Simulation summary

According to HISS, nitrogen substituting for oxygen in amorphous indium zinc oxide with In:Zn = 2:1 (at an O site with original In–O bond lengths of 2.13, 2.17, 2.18 and 2.24 Å) (remark: a learned potential made the glass; not checked against measurements, and a related check on crystals missed; a single hole may be bound too weakly; one site in one model) has a donor ionization energy (+/0) of 0.36 eV, a (0/-) CTL below the CBM of 0.74 eV, a (+/0) CTL above the VBM of 2.33 eV and an acceptor ionization energy (0/-) of 1.95 eV.
According to r²SCAN with HSE06 band edges, interstitial Si in rutile TiO2 (P42/mnm) (in the growth that favours it most, with chemical potentials relative to the elements of -1.65 eV for Si) (remark: a lower state may be missing; not checked against measurements) has a formation energy in the +4 charge state with the Fermi level at the valence band maximum of -10.87 eV and a formation energy ΔE_f with the Fermi level at the center of the bandgap of -4.12 eV.
At the one-shot HSE06 on r²SCAN+rVV10 orbitals and geometries level, a free-standing (010) film of 6 cation layers cut from monoclinic (P21/c) HfO2 (with 2 HCl taken up on each face per 26 Å² cell) (remark: not checked against measurements; sensitive to the arrangement of H) shows a Δ(E_vac − E_VBM) relative to the bare film (bulk VBM, mean of the two faces) of 0.18 eV.
At the DFT-HSE06 level, the vacancy-titanium pair (v_{N}–Ti_{Si}) in β-trisilicon tetranitride (charge 0, spin 1/2, on the N site with 3 Si at a mean 1.73 Å, about Cs symmetry, nucleus: Ti with 4 N at 1.91 to 2.75 Å, part of the defect and with the most spin) (remark: not checked against measurements) shows a ⁴⁷Ti quadrupolar coupling constant of 23.9 MHz and a nuclear quadrupole coupling asymmetry η of 0.71.
At the RPBE + transition-state theory with r²SCAN vibrations level, CoSi2 (Fm-3m) (0.2 at.% excess Co) (remark: the same calculation in r2SCAN missed its lab check on diffusion in compounds; the vibrations may not be converged with the k-points; a lower path may exist) shows a log10 of the mass-transport (non-tracer) diffusion coefficient of Co in cm²/s at 100 °C of -34.8, a log10 of the mass-transport (non-tracer) diffusion coefficient of Co in cm²/s at 300 °C of -23.9 and a log10 of the mass-transport (non-tracer) diffusion coefficient of Co in cm²/s at 400 °C of -20.9.
According to ωB97X-D3(BJ), gaseous WF6(NHMe2)⁻ (doublet, in loosely held pieces, anion of: (dimethylamine)hexafluorotungsten) has a W Hirshfeld charge of 0.70 e, a lowest F Hirshfeld atomic charge of -0.29 e, a highest Hirshfeld charge on any F atom of -0.22 e, an integrated spin density on the W atom (Hirshfeld partitioning) of 0.78, a lowest integrated spin density on a single F atom (Hirshfeld partitioning) of 0.00 and a max. Hirshfeld spin on any one F atom of 0.06.
At the r²SCAN+rVV10 level, an inhibitor layer of trimethoxy(propyl)silane (bound by Si(nPr)(OMe)3 + H* → SiC5H13O2* + CH4O) on amorphous SiO2 with 4.1 OH per nm² (1.45 nm² cell, 0.7 molecules per nm²) (remark: one patch of a glass that a learned potential made; the slab has a lower form; this layer may not form) shows an absolute energy of the slab's highest occupied level (vs. vacuum) of -7.42 eV and a conduction band minimum of the slab relative to vacuum of -1.93 eV.
At the DD-r²SCAN level, substitutional iron on the gallium site (Fe_{Ga}) in hexagonal gallium mononitride (ground-state structure at each charge state q) (remark: not checked against measurements) shows a lowest principal value of the force dipole tensor at defect charge q = 0 (positive when it dilates the crystal) of 1.1 eV, a second-largest principal component of the elastic dipole tensor for charge state 0 (positive if the defect expands the lattice) of 1.6 eV and a largest principal value of the elastic dipole tensor in charge state 0 (positive for lattice expansion) of 1.6 eV.
At the LAK on r²SCAN geometries level, an O atom (neighbours Ga at 1.84 Å (which has 3 O), Zn at 2.07 Å (5 O), In at 2.21 Å (5 O), In at 2.56 Å (5 O); 2.49 Å from the defect) at an O vacancy holding one H (charge 0; as H on metal; the missing O was bonded to 3 In and 1 Ga; nearest metals In at 2.2 Å, Ga at 2.5 Å, In at 2.7 Å, In at 2.9 Å and Zn at 3.4 Å) in amorphous In-Ga-Zn oxide (In:Ga:Zn = 5:1:6) (remark: a learned potential made the glass; it may ionize in a larger cell; this form is never the stable one in HSE06) shows a s-projected atomic spin population (PAW sphere) of 0.005 electrons and a p-orbital spin population in the atom's PAW sphere of 0.057 electrons.
At the r²SCAN+rVV10 level, P42/nmc-phase Hf0.5Zr0.5O2 with 3.12% La and 3.12% Gd cation substitution, compensated by vacancies on 1.56% of the O sites (cell and ions relaxed to zero stress, single Hf15Zr15LaGdO63 SQS cell) (remark: the tetragonal cell is distorted, and is tetragonal only on average) shows a theoretical density of 8.192 g/cm³.
According to DFT-r2SCAN, an O atom (bonded to 2 In and 2 Zn; 3.45 Å from the defect) at interstitial H (charge +1; as a hydroxyl; nearest metals Zn at 2.5 Å, Zn at 2.5 Å, Zn at 2.6 Å, Zn at 2.7 Å and Zn at 2.8 Å) in amorphous In-Zn-O with In:Zn = 1:5 (remark: not checked against measurements; a learned potential made the glass; includes a lasting rearrangement of the glass; without the cell's charged background, about 0.2 eV higher per unit of positive charge; with the core hole its sign may differ) has an initial-state chemical shift of the O 1s binding energy from its mean in the defect-free film of 0.57 eV and an initial-state oxygen 1s core-electron binding energy minus that of the same atom without the defect of 0.26 eV.
According to r²SCAN with semicore states, an O atom (bonded to 3 In and 1 Zn at 1.97 to 2.27 Å) in low-density a-InGaZnO4 model with ρ = 5.53 g·cm⁻³ (quenched structure 3, no defects) (remark: such values missed their lab check; a learned potential made the glass) has a C_Q(¹⁷O) of 1.40 MHz.